Simulation summary

Cl solute at the Σ9 (111)/(-1-15)[1-10] asymmetric tilt GB in fcc Cu, replacing the least crowded copper atom, one solute atom for every 1.00 nm² by r2SCAN (remark: this method missed its lab check) → E_seg relative to a substitutional site in bulk Cu (negative if bound) -0.67 eV